{"formula": "ZnTe", "sg": "#161", "xc": "DFT-PBE", "enthalpy of formation [eV atom⁻¹]": -0.30, "measured": "ZnTe (F-43m): formation enthalpy = -28.1 kcal/mol, or -0.609 eV/atom (298 K)"}
{"formula": "CoLa₂Cs₂S₅", "sg": "#156", "xc": "r²SCAN+rVV10", "magnetic moment per atom [Bohr magnetons per atom]": 0.00}